With DFT (PBEsol), we obtain for W_{i} diffusion in 3C-SiC (path: the lowest for long-range travel, charge +1) (remark: not checked against measurements) a ΔP_min, lowest principal value of the transition-state elastic dipole tensor less the orientational average of the ground-state one (P > 0 for expansion) of -6.5 eV, an intermediate principal value of the saddle-point elastic dipole tensor relative to the orientation-averaged ground state (positive = expansive) of -4.7 eV and a highest principal value of the activation elastic dipole tensor (saddle point minus orientation-averaged ground state, positive for expansion) of 0.4 eV.
With B2GP-PLYP-D3(BJ)//ωB97X-D3(BJ), we obtain for the gas-phase DEA reaction AuCl(PH3) + e⁻ → Au(PH3)⁻ + Cl (remark: not checked against measurements) a thermodynamic threshold (T = 0 K) of 2.96 eV.
With PBEsol on r²SCAN+rVV10 geometries, we obtain for a slab model of the cubic HfO2 (111) surface (Fm-3m, free-standing, 8 cation layers) (unpassivated, symmetry enforced) (remark: not checked against measurements; keeps its phase only while its symmetry is held) a γ_surf (mean of both faces) of 1.04 J/m², a ΔE_tot w.r.t. the bulk P21/c phase of 382.0 meV per cation and an absolute difference in E_vac between the top and bottom surfaces of 0.00 eV.
Calculations on MoO2I2* → MoO2I* + I* on Mo(110) precovered with 8.9 C/nm² (surface cell area 1.12 nm²) with optB88-vdW//rev-vdW-DF2 (remark: this method puts whole depositions too far uphill; the surface itself rearranges; the layer rearranges into a higher form than its reference, and a lower one may exist; it may split as it lands; the layer has a lower arrangement that the search missed; may include a further rebuilding of the surface; the products may have a lower form, or attract) yield a surface reaction energy ΔE, each adsorbate in its own cell of 0.14 eV.
With ωB97X-D3(BJ), we obtain for gaseous RuH(CO)3 (name: tricarbonylhydridoruthenium) a lowest CO ligand spin population (Hirshfeld) of 0.00 and a maximum net Hirshfeld spin population (α − β) on one metal-bound CO of 0.01.
With CCSD(T)//ωB97X-D3(BJ), we obtain for the gas-phase dissociation NHiPr → (CH3)2CNH + H (parent molecule: isopropylaminyl radical) (remark: not checked against measurements) a bond dissociation energy (BDE) at 0 K of 0.96 eV.
Calculations on the chromium–rubidium neutral-atom pair in isolation (projectile: Rb, target: Cr at rest, energy: lab frame, scattering: classical, potential: repulsive part, state: lowest found) with scalar-relativistic r²SCAN (remark: not checked against measurements) yield a nuclear contribution to the stopping cross section at 264 eV of 501 eV Å², a nuclear contribution to the stopping cross section at 793 eV of 914 eV Å², a nuclear contribution to the stopping cross section at 2644 eV of 1610 eV Å² and a nuclear contribution to the stopping cross section at 7931 eV of 2380 eV Å².
Calculations on an O vacancy complexed with an O vacancy in wurtzite BeO (ground-state configuration in each charge state) with DFT (r2SCAN) (remark: not checked against measurements) yield a relaxation volume (charge state +2, electron reservoir at the VBM) of 3.4 Å³, a V_rel (q = +2, EF = CBM) of 19.3 Å³, a formation energy shift per percent of tensile biaxial (001) strain, q = +2, at EF = EV of 15 meV/%, a lowest slope of formation energy vs. tensile strain among defect orientations, uniaxial stress along [100], charge +2, Fermi level at the valence band maximum of -1 meV/% and a max. dE_f/dε over orientations (uniaxial stress ∥ [100], tensile ε > 0, q = +2, EF = E_VBM) of 9 meV/%.
With CCSD(T)//PBE0-D3(BJ), we obtain for the gas-phase reaction AlHMe2 → AlMe + CH4 (remark: not checked against measurements) a ΔH‡_298K for a single step of 305.7 kJ mol⁻¹.
With harmonic transition-state theory on optB88-vdW//rev-vdW-DF2, we obtain for the surface reaction cyclo[CH2CH2CHCHCH2CHCHCH](ads) → cyclo[CH2CHCHCHCH2CHCHCH](ads) + H(ads) on PtSi(011) (Si termination, b < a < c setting) (remark: the same calculation in rev-vdW-DF2 missed its lab check on barriers; the surface itself rearranges) a 200 °C forward rate constant, log10(k/s⁻¹) of 6.2, a 300 °C forward rate constant, log10(k/s⁻¹) of 7.6 and a 400 °C forward rate constant, log10(k/s⁻¹) of 8.6.
Calculations on a Zn atom (neighbours O at 1.93, 1.97, 1.98 and 2.04 Å; nearest metal Ga at 2.88 Å) in amorphous InGaZnO4 generated with a cooling rate of 270 K/ps (pristine structure from quench run 5) with HSE06 ΔSCF on r²SCAN geometries (remark: not checked against measurements; a learned potential made the glass) yield a core-electron binding energy shift ΔCEBE of Zn 2p from the Zn mean in the defect-free film of 0.57 eV.
With r²SCAN+rVV10//rev-vdW-DF2, we obtain for the reaction cyclo[C(CH2CH3)(SiH3)CHCHCHCH]* → cyclo[C(CH2CH3)(SiH2)CHCHCHCH]* + H* on Ni/Si-terminated NiSi(010) (axes b < a < c) (remark: not checked against measurements) a surface reaction energy ΔE, each adsorbate in its own cell of -0.55 eV.
With PBE0-D3(BJ)//ωB97X-D3(BJ), we obtain for gaseous VO2Br (name: bromodioxovanadium) (remark: not checked against measurements; the double hybrid and the other functionals disagree) a VDE of the anion of 3.44 eV.
With DFT (r2SCAN), we obtain for tetragonal (P42/nmc) Hf0.5Zr0.5O2 with Ba on 6.25% of the cation sites and compensating vacancies on 3.12% of the O sites (stress-free, one quasi-random Hf15Zr15Ba2O62 cell) (remark: not checked against measurements; the tetragonal cell is distorted, and is tetragonal only on average) a smallest pseudocubic lattice constant of 5.127 Å, a pseudocubic lattice parameter bpc, with apc ≤ bpc ≤ cpc of 5.149 Å and a longest edge of the pseudocubic cell of 5.219 Å.
With DFT (PBEsol), we obtain for polar orthorhombic (Pca21) Hf0.5Zr0.5O2 with Be on 3.12% of the cation sites and compensating vacancies on 1.56% of the O sites (film orientation (001), biaxial strain +2%, alloy model: one Zr16Hf15BeO63 SQS, domain state: single, tensor axes: 1 = long axis, 3 = P direction from the fluorite reference) (remark: not checked against measurements) a piezoelectric constant e33 of -1.84 C m⁻², a piezoelectric constant e31 of -2.53 C m⁻², a piezoelectric constant e32 of -1.73 C m⁻², a piezoelectric constant e15 of -0.47 C m⁻² and a piezoelectric constant e24 of 0.54 C m⁻².
Calculations on Al on Ti's site in a stack of amorphous HfO2 between TiN(001) electrodes (in the electrode's outer plane at interface 1, at a site bonded to 5 N + 1 O, 8.6×10¹³ per cm²) with hybrid DFT (HSE06) (remark: one site in one model; only its sign was checked against measurements) yield a ΔΦe, positive for increasing effective work function of -0.03 eV.
Calculations on an O atom (bonded to 1 In and 2 Ga at 1.88 to 2.04 Å) in amorphous In-Ga-Zn oxide (In:Ga:Zn = 1:2:1) (defect-free, quenched sample 4) with DFT (r2SCAN) (remark: such values missed their lab check; a learned potential made the glass) yield a ¹⁷O C_Q of 3.61 MHz and a quadrupolar asymmetry parameter ηQ of 0.59.
With DFT (r2SCAN), we obtain for interstitial H in amorphous In2O3 (charge +1, as a hydroxyl whose O is bonded to In at 2.22 Å, In at 2.30 Å, In at 2.44 Å, with the next O 2.5 Å from H) (remark: a learned potential made the glass; this method's wavenumbers just missed their lab check) a ν_O-H (harmonic) of 3760 cm-1, an oxygen–hydrogen bond length of 0.966 Å and a H Bader charge of 0.60 e.
With hybrid DFT (HSE06), we obtain for an H at an O vacancy site in amorphous Ga Zn oxide with Ga and Zn in the atomic ratio 1:5 (site-averaged value) (remark: a learned potential made the glass; not checked against measurements) an Ea,min of the single hop from H on metal to hydroxyl, q = +1 of 1.37 eV and an Ea,min of a single metal-to-metal H hop, q = +1 of 1.51 eV.
Calculations on the reaction Ta(NH)Br2* → TaBr2* + NH* on N-terminated ε-TaN(10-11) with rev-vdW-DF2 (remark: this method puts whole depositions too far uphill) yield a surface reaction energy ΔE, each adsorbate in its own cell of 0.52 eV.
With HISS, we obtain for As on the Si site in α-quartz SiO2 (P3221) (total magnetic moment 1 μB for q = 0 and 0 μB for q = -1) (remark: one charge is never the lowest (negative U)) a ΔQ in the one-dimensional configuration coordinate diagram (0/-1) of 3.18 amu^½ Å and a largest single-atom relaxation between charge states 0 and -1 of 0.24 Å.
With DD-PBE0 on r²SCAN+rVV10 geometries, we obtain for (La, Sb) co-doped anatase TiO2 (1 La_Ti + 1 Sb_Ti in 8 f.u.) (lowest in energy of the arrangements tried, cell shape and volume relaxed, space group P1) (remark: not checked against measurements) a calculated bandgap of 3.78 eV.
With DFT (r2SCAN), we obtain for wurtzite AlN with Ca on 8.33% of the cation sites and Zr on 8.33% of the cation sites ((0001) film at -1% biaxial strain, one quasi-random Al40Ca4Zr4N48 cell) (remark: the same calculation in r2SCAN+rVV10 missed its lab check) a high-frequency dielectric constant perpendicular to the c axis of 4.65 and an electronic dielectric constant along [0001] of 4.88.
Calculations on an excess chlorine atom in a-Ti35Si22N43 (in one cell, at the most stable site, with nearby atoms Si 2.29, Ti 2.65, Ti 2.82, Ti 2.87, Ti 3.01, Ti 3.35 Å away, without zero-point energy) with DFT (r2SCAN) (remark: not checked against measurements; a most stable site has a host atom moved to another place, and a lower one may have been missed; a learned potential made the glass) yield a dissolution energy per atom from gaseous Cl2 at the most stable site of -0.75 eV.